DFT results

compound, space group, theory, result
PdAlO2, R-3m, r2SCAN meta-GGA, mean atomic volume 10.4 Å^3/atom
IrMoO6, P2_1/c, r2SCAN meta-GGA, total magnetic moment per atom 0.00 μB/atom